compound; space group; method; Fe phonon band center [cm^-1]; Hf phonon band center [cm^-1]; Sb phonon band center [cm^-1]; O phonon band center [cm^-1]
FeHfSbO6; P42nm; r2SCAN+U; 241; 153; 241; 458